Computed values

adsorbate-free CoSi2(111) cut to expose an intact Si-Co-Si sandwich layer, surface Co atom (bonded to 7 Si, and to Br of the adsorbate; 0.5 Å below the adsorbate-free surface's top heavy atom; one of 2 alike) beside reacted Br2 (split into 2 × Br (on Co and Si)), adsorption density 0.91 nm⁻² by PBEsol ΔSCF on r2SCAN+rVV10 geometries (remark: its lab check passed, but had no case like this; other products may be lower) → Co 2p3/2 relative binding energy (substrate line set to zero) -0.29 eV
Co(0001) (clean surface), surface Co atom (bonded to H and 9 Co; level with the adsorbate-free surface's top heavy atom; one of 4 alike) beside reacted CoCp2 (split into C10H8Co (on Co) and 2 × H (on Co)), adsorption density 1.19 nm⁻² by PBEsol ΔSCF on r2SCAN+rVV10 geometries (remark: its lab check passed, but had no case like this; other products may be lower; about the mean of a spin-split line) → Co 2p3/2 relative binding energy (substrate line set to zero) -0.15 eV